First-principles data

bare (0001) face of ruthenium, reaction C6H6N* + NH3 → aniline + NH2* at a full inhibitor layer of aniline (bound by aniline → C6H6N* + ½ H2; 1.9 per nm²), 1.57 nm² slab cell, gas phase at 10 Pa by transition-state theory on r2SCAN+rVV10 (remark: this method missed its lab check on layers' densities and losses) → activation energy for reaction out of the adsorbed state from the Arrhenius equation at 250 °C 0.20 eV, log10 of the attempt frequency for reaction from the adsorbed state in s⁻¹ at 250 °C 12.8, log10 of the surface reaction rate constant relative to the adsorbed state, k in s⁻¹, T = 250 °C 10.8, log10(k<sub>rev</sub>/s⁻¹) at 250 °C 13.0, E<sub>a</sub>,des of the gaseous product at 250 °C (Arrhenius) 2.82 eV, log10 of the pre-exponential of the product desorption step in s⁻¹ at 250 °C 19.5
polar orthorhombic (Pca21) ZrO2 with Gd on 6.25% of the cation sites and compensating vacancies on 1.56% of the O sites, (001) film at +1% biaxial strain, one quasi-random Zr30Gd2O63 cell by r²SCAN (remark: not checked against measurements) → orientationally averaged static dielectric constant, clamped cell 28.1, static dielectric constant perpendicular to the film plane at constant strain 31.8, ⟨ε<sub>∞</sub>⟩ 4.95, low-frequency dielectric constant along [100], the long axis, at constant strain 22.3, static relative permittivity ε<sub>r</sub> along the b axis at constant strain 30.0, static k value along the polar c axis at fixed strain 31.8
gas-phase dissociation CH2=CF⁺ → CH2C + F⁺, parent molecule: 1-fluorovinyl radical by ωB97M-V//ωB97X-D3(BJ) (remark: not checked against measurements) → ΔE<sub>diss</sub>(0 K) 12.59 eV
ZnGaInO<sub>4</sub> [P2/m, #10], In monovacancy (VIn), cations ordered, In site, first shell of 6 O with mean distance 2.19 Å, m<sub>tot</sub> = 2 μB at q = -1 and 1 μB at q = -2 by DD-r2SCAN (remark: one charge is never the lowest (negative U); such values missed their lab check) → Franck–Condon shift d<sub>FC</sub> in charge state -1, from the geometry of charge state -2 1.18 eV, dimensionless Huang–Rhys coupling constant S for the defect relaxing in charge state -1 from its charge -2 geometry 37, ħω_eff, charge state q = -1, along the -1/-2 configuration coordinate 28 meV, Franck–Condon shift d<sub>FC</sub> in charge state -2, from the geometry of charge state -1 1.30 eV, dimensionless Huang–Rhys coupling constant S for the defect relaxing in charge state -2 from its charge -1 geometry 35, ħω_eff, charge state q = -2, along the -1/-2 configuration coordinate 33 meV
the aqueous equilibrium [TaOCl(OH)3(H2O)]⁻ ⇌ [TaOCl(OH)4]²⁻ + H⁺ by PBE0-D3(BJ)/SMD//B3LYP-D4 with 12 explicit outer waters (remark: the same calculation in ωB97M-V/SMD missed its lab check; the method's mean absolute error on like measurements is 2.2 log units) → pKa (25 °C) 5.1
amorphous Si3N4 with 4.3 NH2 and 4.3 NH per nm², carrying the product of N-H* + RuCp2 → N-Ru(C5H5)* + CpH, reaction Ru(C5H5)* + H2 → RuH* + CpH, 1.16 nm² slab cell, gas phase at 10 Pa by transition-state theory on optB88-vdW//r2SCAN+rVV10 (remark: not checked against measurements; from a constrained structure, not a true saddle; its edge-sharing tetrahedra may be unusually reactive; one patch of a glass that a learned potential made; the reference surface relaxed to a lower form; the slab has a lower form; the surface rearranged as it relaxed; with estimated vibrations) → lg(r<sub>net</sub> / s⁻¹) per site, competing pathways excluded, T = 150 °C -27.6, lg(r<sub>net</sub> / s⁻¹) per site, competing pathways excluded, T = 250 °C -21.0, lg(r<sub>net</sub> / s⁻¹) per site, competing pathways excluded, T = 350 °C -16.6, lg(r<sub>net</sub> / s⁻¹) per site, competing pathways excluded, T = 450 °C -13.4
hydroxylated (-111) surface of monoclinic HfO<sub>2</sub> with 2.3 terminal and 2.3 bridging OH groups per nm², Mo atom (in Cl3MoO; bonded to O and 3 Cl, and to 2 O of the surface) of the adsorbed product of the step O-H* + MoOCl4 → O-MoOCl3* + HCl, adsorption density 0.76 nm⁻² by r2SCAN+rVV10 (remark: the product may have lower forms) → length of the Mo–O bond 1.67 angstrom, shortest Mo–Cl bond length 2.34 angstrom, longest Mo–Cl bond 2.56 angstrom, shortest Mo–O bond length to the surface 1.71 angstrom, longest Mo–O bond length to the surface 2.25 angstrom, Δz above the uppermost heavy atom of the adsorbate-free surface 1.1 angstrom
α-quartz SiO<sub>2</sub>, complex formed by a Mg substitutional on Si and an O monovacancy (MgSi–VO), ground-state configuration in each charge state by HSE (remark: the supercell may bias an open shell's anisotropy; not checked against measurements) → dΔE_f/dε for (001) in-plane biaxial strain (positive in tension), q = -1, ε<sub>F</sub> = 0 at the VBM -92 meV/%, rate of change of the formation energy with uniaxial-stress tensile strain along [100], q = -1, Fermi energy at the valence band edge, lowest value over orientations -68 meV/%, max. dE_f/dε over orientations (uniaxial stress ∥ [100], tensile ε > 0, q = -1, E<sub>F</sub> = E<sub>VBM</sub>) -7 meV/%